Calculated properties

Hf3NbPt4Ge4 in Pm; PBEsol; density of states within about 0.4 eV of the Fermi level 0.393 states/eV per atom; energy of mixing from HfPtGe and NbPtGe in the Pnma structure 2.472 meV/atom
Ag4 Cu1 In1 in P3m1, Va_In^{0} defect, 24-atom supercell; r²SCAN; density of states within about 0.4 eV of the Fermi level 0.299 states/eV per atom
Ir1 Mn1 Zr1 in C2/m, Ti_Mn defect, site fraction 1/12; r²SCAN; density of states within about 0.4 eV of the Fermi level 0.778 states/eV per atom; spin polarisation near the Fermi level -1.84 %; largest spin moment on one atom 3.086 μB
Ti5CuSb2 in C2/c, Li substituting for Cu, 1 in 4; PBEsol; density of states within about 0.4 eV of the Fermi level 1.180 states/eV per atom
ruthenium monohydride in Fm-3m, Fe_Ru defect, site fraction 1/16; r²SCAN; density of states within about 0.4 eV of the Fermi level 0.571 states/eV per atom; spin polarisation near the Fermi level -0.30 %; net spin moment of the cell 2.66 μB; largest spin moment on one atom 2.906 μB
D019 WIr3, substitutional vanadium impurity at the tungsten site, site fraction 1/6; PBEsol; density of states within about 0.4 eV of the Fermi level 0.537 states/eV per atom
B1 In5 N3 P3 in P3m1, Mg_In defect (site 4 of 5), dopant: Mg, 20%; r²SCAN; density of states within about 0.4 eV of the Fermi level 0.277 states/eV per atom
Co1 Fe1 Ni1 Pd1 in P4mm; PBEsol; density of states within about 0.4 eV of the Fermi level 1.052 states/eV per atom; spin polarisation near the Fermi level -67.06 %; largest spin moment on one atom 2.778 μB
Al6 Au1 Pd5 in P2/m, Ag_Pd defect (site 2 of 3), site fraction 1/20; r²SCAN; density of states within about 0.4 eV of the Fermi level 0.263 states/eV per atom
C1 Hf4 N6 Ti3 in R3m, Mo_Hf defect (site 4 of 4), dopant: Mo, 25%; BLYP; density of states within about 0.4 eV of the Fermi level 0.434 states/eV per atom
La4Ni3Pb4 in R3, K substituting for La (7-fold site), 1 in 12; HISS; density of states within about 0.4 eV of the Fermi level 0.436 states/eV per atom
Ag3 Cu4 Pt1 in Pmm2; PBEsol; density of states within about 0.4 eV of the Fermi level 0.271 states/eV per atom